Simulation summary

Formula	Symmetry	Method	Result
RhV₂C	R3m	r2SCAN	unscreened Drude plasma energy 4.06 eV; lowest unscreened intraband plasma energy over electric-field directions 2.59 eV; lowest plasmon energy 11.84 eV; plasmonic quality factor −ε1/ε2 at 633 nm 0.31; total solar absorptance of an opaque surface 33 %; T_lum (film thickness 10 nm) 14 %
FeSr₂AsO₆	Fm3̄m	r2SCAN+U shifted to the HSE06 gap	RI (long-wavelength limit) 2.08; electronic contribution to the dielectric constant 4.32; index of refraction at 589 nm 2.15; Abbe no. 18; optical absorption edge at 1 μm⁻¹ (direct transitions only) 3.51 eV; calculated onset energy in excess of the band gap Eg 0.22 eV
CoSc₄Sb	C2/c	r2SCAN	density of states at the Fermi level with spin-orbit coupling 0.51 per eV per atom
AlGaBaSe₄	P4/nbm	r2SCAN+rVV10	in-plane electron effective mass m*ab 0.43 mₑ; effective mass of electrons along the crystallographic c axis 0.24 mₑ
C₂₄H₃₂N₄O₆	P1̄	r2SCAN+SOC	valence-band spin splitting 0.00 meV; linear spin-splitting coefficient for holes 0.00 eV Å; magnitude of the conduction-band spin splitting 0.00 meV; conduction-band spin-splitting coefficient α 0.00 eV Å
Pt₄RhNi₃	I4/mmm	r2SCAN	ε2 at 3 eV excluding the intraband (Drude) term 13; ε2 at 5 eV excluding the intraband (Drude) term 5.0
Al₃Pd₄Zr₂	C2/m	r2SCAN	NN Pd–Al separation 2.51 Å; NN Zr–Pd separation 2.70 Å
ordered Cs₀.₅K₀.₅TlF₂	P2/m	r2SCAN	E_above_hull 55 meV atom⁻¹; E_coh per atom 3.49 eV/atom; calculated density 6.10 g/cm^3; SOC-corrected formation energy -2.288 eV/atom
BiGa₄Au₃Ca₂	P4̄m2	r2SCAN	average net Bader charge per Ca atom 1.45 e; average net Bader charge per Au atom -1.22 e; average net Bader charge per Ga atom 0.21 e; average net Bader charge per Bi atom -0.08 e
CoFeMnSb	F4̄3m	r2SCAN	calculated electronic band gap 0.00 eV
Mg2VO2(BO3)	Pbam	r2SCAN+U	m*h,∥c 3.6 mₑ
BiGa₅Ba₅	P6̄m2	r2SCAN	shear modulus of elasticity 21.7 GPa; Young's modulus (Y) 53.0 GPa; Poisson's ratio (μ) 0.22; calculated density 5.98 g/cm^3; incompressibility K 31.7 GPa; universal anisotropy 0.10
CoBaTe₂O₈	C2/m	r2SCAN+U shifted to the HSE06 gap	refractive index at 589 nm in a direction 41° from the a axis 1.91; refractive index n at 3° from [010] (λ = 589 nm) 1.91; refractive index (589 nm, 47° from c) 1.99
Ga₁₂Zn₃Ag	C2/m	r2SCAN	absorption cross section per particle volume (C_abs/V) for a small sphere immersed in water, 400 to 700 nm 4.2 μm²/μm³; absorption cross section per particle volume (C_abs/V) for a small sphere immersed in water, 700 to 1350 nm 0.95 μm²/μm³
ZnBaP₂	I4/mmm	r2SCAN	reflectivity (450 nm) 27 %; reflectivity (550 nm) 20 %; reflectivity (633 nm) 23 %; reflectivity (650 nm) 28 %
AuY₆S₅	C2/m	r2SCAN	ε2 at 3 eV excluding the intraband (Drude) term 3.3; ε2 at 5 eV excluding the intraband (Drude) term 4.1